DFT results

| Crystal | System | Method | lg(kf/s⁻¹) at 200 °C, site-normalised, unit coverages | lg(kf/s⁻¹) at 300 °C, site-normalised, unit coverages | lg(kf/s⁻¹) at 400 °C, site-normalised, unit coverages | log10(k_rev/s⁻¹) at 300 °C, per site at unit coverages |
|---|---|---|---|---|---|---|
| acac(ads) + N2H4(ads) → Hacac(ads) + NH2NH(ads) on Mo(321) | Hacac: acetylacetone (enol), acac: acetylacetonate | harmonic transition-state theory on RPBE//rev-vdW-DF2 | 0.1 | 2.3 | 3.8 | 2.2 |